Calculated properties

PET-OMat-S (machine-learned potential) gives AgIn4Ni [P4/mmm, tetragonal] (at a pressure of 3 GPa) a cell volume per atom of 21.5 Å³/atom. r2SCAN+rVV10 gives HfPtSTe5Zr [Cm, monoclinic] a crystal density of 7.365 g/cm3, a mean nearest-neighbor separation of 2.655 Å, a unit cell dimension a of 15.64 Å, a length of lattice vector b of 3.911 Å, a length of lattice vector c of 8.782 Å and a lattice parameter β (conventional cell) of 107.7 degrees. DFT (PBEsol) gives FGdTe [P4/nmm, tetragonal] a magnetization M of 2.33 μB/atom. hybrid DFT (HSE06) gives MoNi2P2 [P-3m1, trigonal] a frequency of the lowest Γ-point optical mode (negative values denote imaginary frequencies) of 149.4 cm^-1. DFT (r2SCAN) gives GeLaPd2Si [I4mm, tetragonal] a crystal density of 7.968 g/cm3, a mean nearest-neighbor separation of 2.627 Å, a unit cell dimension a of 4.337 Å, a length of lattice vector c of 10.03 Å and an average distance from the Pd site to its 4 nearest neighbors of 2.518 Å. AM05 predicts that AlF6KSn [P1, triclinic] has a cell volume per atom of 14.8 Å³/atom. TASK gives SeTe5Zn6 [Pmm2, orthorhombic] a calculated direct band gap of 2.382 eV. PET-OMat-S (machine-learned potential) predicts that AgCuIn2Te4 [I-42m, tetragonal] (+2% biaxial strain parallel to (001), zero out-of-plane strain) has an E(ε) − E(0) of 6.791 meV/atom and a mean biaxial stress (tension positive) of 1.570 GPa.